At the ωB97X-D3(BJ) level, the gas-phase oxidative addition CuCp + H2O → CuHCp(OH) shows a q(Cu) (Hirshfeld, product) of 0.52 e.